According to DFT (r2SCAN), a free-standing 1.01 nm diameter [100] nanowire of Mo [Im-3m] (16 atoms per repeat, 300 K, current along the wire, by projection on atomic spheres) has a fraction of the ballistic conductance carried by undercoordinated atoms of 85.0 %.
At the DFT (r2SCAN) level, a free-standing 2.96 nm thick (110) film of IrAl [#221] (14 atomic layers, 300 K, current along [001], by projection on atomic spheres) shows a layer-resolved ballistic conductance fraction (layer 7 from the top, mixed Al–Ir plane) of 5.4 %.
At the DFT (r2SCAN) level, a free-standing 3.07 nm thick (100) film of NiSi [Pnma] (48 atomic layers, both faces Si-terminated and cut 0.87 Å above the next Ni layer, 300 K, current along [010], by projection on atomic spheres) shows a ballistic conductance projected onto layer 13 from the top (Si), normalised to the total of 0.7 %, a ballistic conductance projected onto layer 14 from the top (Ni), normalised to the total of 2.9 %, a ballistic conductance projected onto layer 15 from the top (Ni), normalised to the total of 2.9 %, a ballistic conductance projected onto layer 16 from the top (Si), normalised to the total of 0.7 %, a ballistic conductance projected onto layer 17 from the top (Si), normalised to the total of 0.7 % and a ballistic conductance projected onto layer 18 from the top (Ni), normalised to the total of 2.8 %.
At the DFT (r2SCAN) level, a free-standing 2.29 nm thick (110) film of Rh [#225] (17 atomic layers, 300 K, current along [1-10], by projection on atomic spheres) (remark: magnetic here, unlike the bulk, perhaps spuriously; functionals differ widely on its moments) shows a proportion of the total ballistic conductance G_bal in atomic plane 1, counting from the top of 6.2 %, a proportion of the total ballistic conductance G_bal in atomic plane 2, counting from the top of 6.0 %, a proportion of the total ballistic conductance G_bal in atomic plane 3, counting from the top of 5.5 %, a proportion of the total ballistic conductance G_bal in atomic plane 4, counting from the top of 6.1 %, a proportion of the total ballistic conductance G_bal in atomic plane 5, counting from the top of 5.8 % and a proportion of the total ballistic conductance G_bal in atomic plane 6, counting from the top of 5.7 %.
According to DFT (r2SCAN), a free-standing 1.08 nm thick (111) film of RhSi [#198] (16 atomic layers, unlike faces with the top one Rh-terminated and cut 0.81 Å above the next Si layer, 300 K, current along [10-1], by projection on atomic spheres) has a ballistic conductance projected onto layer 1 from the top (Rh), normalised to the total of 7.6 %, a ballistic conductance projected onto layer 2 from the top (Si), normalised to the total of 3.4 %, a ballistic conductance projected onto layer 3 from the top (Rh), normalised to the total of 15.7 %, a ballistic conductance projected onto layer 4 from the top (Si), normalised to the total of 0.7 %, a ballistic conductance projected onto layer 5 from the top (Rh), normalised to the total of 7.0 % and a ballistic conductance projected onto layer 6 from the top (Si), normalised to the total of 2.3 %.
At the DFT (r2SCAN) level, a free-standing 0.84 nm thick (10-10) film of MoP [#187] (6 atomic layers, unlike faces with the top one P-terminated, with 9.7 H atoms/nm² adsorbed in an ordered layer on the top face, 300 K, current along [0001], by projection on atomic spheres) shows a ballistic conductance projected onto layer 6 from the top (Mo), normalised to the total of 39.3 %.
According to DFT (r2SCAN), a free-standing 0.72 nm thick (100) film of Cu [#225] (4 atomic layers, with 7.8 O atoms/nm² adsorbed in an ordered layer on the top face, 300 K, current along [011], by projection on atomic spheres) has a fraction of the ballistic conductance carried by the adsorbed O atoms of 6.2 %, a proportion of the total ballistic conductance G_bal in atomic plane 1, counting from the top of 19.9 %, a proportion of the total ballistic conductance G_bal in atomic plane 2, counting from the top of 22.5 %, a proportion of the total ballistic conductance G_bal in atomic plane 3, counting from the top of 26.3 % and a proportion of the total ballistic conductance G_bal in atomic plane 4, counting from the top of 24.9 %.
At the DFT (r2SCAN) level, a free-standing 0.55 nm thick (100) film of IrSi [#62] (6 atomic layers, both faces Si-terminated and cut 1.00 Å above the next Ir layer, 300 K, current along [010], by projection on atomic spheres) shows a ballistic conductance projected onto layer 1 from the top (Si), normalised to the total of 2.3 %, a ballistic conductance projected onto layer 2 from the top (Ir), normalised to the total of 45.7 %, a ballistic conductance projected onto layer 3 from the top (Si), normalised to the total of 1.9 %, a ballistic conductance projected onto layer 4 from the top (Si), normalised to the total of 1.9 %, a ballistic conductance projected onto layer 5 from the top (Ir), normalised to the total of 45.9 % and a ballistic conductance projected onto layer 6 from the top (Si), normalised to the total of 2.3 %.
According to DFT (r2SCAN), a free-standing 2.97 nm thick (111) film of CoSi₂ [#225] (29 atomic layers, both faces Si-terminated and cut 1.53 Å above the next Si layer, 300 K, current along [10-1], by projection on atomic spheres) has a ballistic conductance projected onto layer 1 from the top (Si), normalised to the total of 2.0 %, a ballistic conductance projected onto layer 2 from the top (Si), normalised to the total of 1.4 %, a ballistic conductance projected onto layer 3 from the top (Co), normalised to the total of 8.6 %, a ballistic conductance projected onto layer 4 from the top (Si), normalised to the total of 1.1 %, a ballistic conductance projected onto layer 5 from the top (Si), normalised to the total of 1.0 % and a ballistic conductance projected onto layer 6 from the top (Co), normalised to the total of 8.0 %.
According to DFT (r2SCAN), a free-standing 1.26 nm thick (100) film of NiSi₂ [#225] (9 atomic layers, both faces Si-terminated, 300 K, current along [011], by projection on atomic spheres) has a ballistic conductance projected onto layer 1 from the top (Si), normalised to the total of 16.9 %, a ballistic conductance projected onto layer 2 from the top (Ni), normalised to the total of 14.7 %, a ballistic conductance projected onto layer 3 from the top (Si), normalised to the total of 5.4 %, a ballistic conductance projected onto layer 4 from the top (Ni), normalised to the total of 10.2 % and a ballistic conductance projected onto layer 5 from the top (Si), normalised to the total of 5.7 %.
At the DFT (r2SCAN) level, a free-standing 1.17 nm thick (001) film of MoSi₂ [#139] (9 atomic layers, both faces Si-terminated and cut 1.29 Å above the next Mo layer, with 9.7 F atoms/nm² adsorbed in an ordered layer on the top face, 300 K, current along [010], by projection on atomic spheres) shows a ballistic conductance projected onto layer 6 from the top (Si), normalised to the total of 0.9 %, a ballistic conductance projected onto layer 7 from the top (Si), normalised to the total of 0.7 %, a ballistic conductance projected onto layer 8 from the top (Mo), normalised to the total of 25.7 % and a ballistic conductance projected onto layer 9 from the top (Si), normalised to the total of 8.3 %.
According to DFT (PBEsol), a free-standing 1.2 nm thick (110) film of CoAl [#221] (6 atomic layers, with 8.9 H atoms/nm² adsorbed in an ordered layer on the top face, 300 K, current along [001], by projection on atomic spheres) has a layer-resolved ballistic conductance fraction (layer 6 from the top, mixed Al–Co plane) of 33.6 %.